First-principles data

tetragonal In5SrY4 (P4/mmm) was studied in WC (remark: doubtful: it includes the strain energy of another functional's geometry), where its E_form equals -0.5 eV/atom.

Within WC, orthorhombic Cu2PbS4Zn (Pmn2_1) is found to have an electronic DOS in a window of about ±0.4 eV centered on the Fermi energy of 0.475 states/eV per atom.

Cs2CeI6 (Fm-3m) was studied in HSE06, where its calculated bandgap energy equals 1.9 eV.

Within MACE-MPA-0 (machine-learned potential), neutral V_Au in trigonal Al3Au2Hf3Ir (P31m) (27-atom cell, from the pure elements) is found to have a formation energy E_f of 2.5 eV.

tetragonal Au2SnTi (P4/mmm) was studied in GGA-PBEsol, where its electronic DOS in a window of about ±0.4 eV centered on the Fermi energy equals 0.684 states/eV per atom.

Within r²SCAN, Ni2AuCu8 (C2/m) is found to have a cell volume per atom of 12 Å³ per atom.

As_Te (4-fold site) in triclinic Sc2Te3 (P-1) (1 in 18) was studied in r²SCAN, where its ΔE_sub equals 1.3 eV.

Within GGA-PBEsol, rhombohedral AlMg2Pd4Y (11-20) (R-3m) (6.8 Å film) is found to have a work function of 3.9 eV.